{"compound": "Zn2SnGeN4", "space_group": "I-4", "method": "DFT-r2SCAN", "lattice parameter along the a axis [Å]": 4.651, "unit-cell edge length c [Å]": 9.179}